Calculated properties

GAM run on NiZrGeAs (space group P4/nmm, tetragonal) finished: DOS near EF (about ±0.2 eV) = 0.748 states/eV per atom
r2SCAN meta-GGA run on V-Mo-Al compound V3Mo3Al (space group P-1, triclinic), (001)-oriented surface, t_film = 11.4 Å finished: mean NN distance = 2.543 Å, slab thickness between the outermost nuclei = 10.56 Å, separation of the closest pair of atoms = 2.327 Å
r2SCAN meta-GGA run on yttrium molybdenum selenide (YMo6Se8) (space group R-3, rhombohedral), neutral point defect Va(Mo), periodic cell with 30 atoms finished: average outward movement of the atoms coordinating the defect site = -0.035 Å, largest displacement magnitude among host-lattice atoms = 0.389 Å
optB88-vdW run on La-Y-Pd-Ga compound LaYPd5Ga2 (space group P4/mmm, tetragonal), point defect Si(Ga), 1-in-8 replacement (remark: doubtful: it includes the strain energy of another functional's geometry) finished: substitution energy E_sub = -0.28 eV
MACE-MPA-0 (machine-learned potential) run on Cr-Ir compound CrIr4 (space group I4/m, tetragonal), (001)-oriented surface, t_film = 3.8 Å finished: surface energy per unit area = 2.53 J m-2
HSE12 run on calcium niobium bismuth oxide (CaNbBi2O8) (space group Cmmm, orthorhombic), (010)-oriented surface, t_film = 3.6 Å (remark: doubtful: it includes the strain energy of another functional's geometry) finished: surface energy per unit area = 1.11 J m-2
r2SCAN meta-GGA run on Ti-Co-Ni compound TiCoNi2 (space group P4/mmm, tetragonal) finished: DOS near EF (about ±0.4 eV) = 0.431 states/eV per atom, DOS spin polarization near EF = -79.02 %, maximum spin magnetic moment on a single atom = 0.940 Bohr magnetons
PET-OMat-S (machine-learned potential) run on zirconium aluminum indium nitride (Zr12AlIn5N6) (space group P-62m, hexagonal) finished: ΔEf = -1.12 eV atom⁻¹
EAM (force field) run on Fe-Pt-Cu-Ni compound FePtCuNi2 (space group Pm, monoclinic) finished: shear sound speed (polycrystalline) = 2.064 km/s, Debye temperature ΘD from the average sound velocity = 303.0 K
r²SCAN+D3(BJ)+SOC run on Ta-Mo compound Ta3Mo (space group P2_1/m, monoclinic), (010)-oriented surface, t_film = 9.2 Å finished: vacuum work function = 4.79 eV
DFT (PBEsol) run on ordered In0.2Ga0.8As (space group Cm, monoclinic), neutral point defect Va(As) (site 2 of 5), 30-atom supercell, elemental reference states (remark: doubtful) finished: defect formation energy = 2.99 eV
TM run on scandium platinum iridium germanide (Sc2Pt3IrGe4) (space group C222, orthorhombic), point defect Al(Ge) (site 1 of 3), 1-in-12 replacement (remark: doubtful: it includes the strain energy of another functional's geometry) finished: substitution energy E_sub = -0.72 eV
DFT (PBEsol) run on alpha-PbO2 (space group Pbcn), Co substituting for Pb, 1 in 8 (remark: doubtful) finished: substitution energy E_sub = 1.01 eV
HSE06 hybrid DFT run on Cu2SiSe3 (space group Imm2, orthorhombic), (010)-oriented surface, t_film = 11.5 Å finished: calculated energy gap = 0.67 eV
HISS run on SrWO4 (space group P2/c), (010) surface, 11.6 Å film finished: calculated energy gap = 6.18 eV
HSEsol run on Y5PtZn4 (space group P4/mmm), (110) surface, 10.0 Å film finished: vacuum work function = 3.49 eV